First-principles data

With r2SCAN+SOC, we obtain for mobile holes (h⁺) in AlGaZnO4 (Imma) a highest power factor normalised by the relaxation time at room temperature of 48 ×10¹⁰ W/(m K² s), a highest power factor normalised by the relaxation time at 600 K of 62 ×10¹⁰ W/(m K² s) and a highest power factor normalised by the relaxation time at 900 K of 69 ×10¹⁰ W/(m K² s). With HSE06+SOC, we obtain for n-type carriers in Mg2BN2Br (C2/c) a highest power factor normalised by the relaxation time at room temperature of 2.4 ×10¹⁰ W/(m K² s), a highest power factor normalised by the relaxation time at 600 K of 6.8 ×10¹⁰ W/(m K² s) and a highest power factor normalised by the relaxation time at 900 K of 12 ×10¹⁰ W/(m K² s). With r2SCAN+SOC, we obtain for n-type carriers in Ag2SiTe2Se (Cmc21) (remark: The undoped crystal's own electrons and holes change the coefficient by 10 μV/K or more up to 10¹⁸ per cm³ at 900 K, and the second set's often at heavier doping and lower temperature too. Those values hang on the gap, and on giving electrons and holes the same relaxation time. r2SCAN usually makes a gap too narrow. HSE06 gives these bands a gap of 1.03 eV) a highest power factor normalised by the relaxation time at room temperature of 7.1 ×10¹⁰ W/(m K² s), a highest power factor normalised by the relaxation time at 600 K of 16 ×10¹⁰ W/(m K² s) and a highest power factor normalised by the relaxation time at 900 K of 22 ×10¹⁰ W/(m K² s). With r2SCAN+SOC, we obtain for holes in BaSrTiSe4 (P21/m) a highest power factor normalised by the relaxation time at room temperature of 15 ×10¹⁰ W/(m K² s), a highest power factor normalised by the relaxation time at 600 K of 29 ×10¹⁰ W/(m K² s) and a highest power factor normalised by the relaxation time at 900 K of 35 ×10¹⁰ W/(m K² s).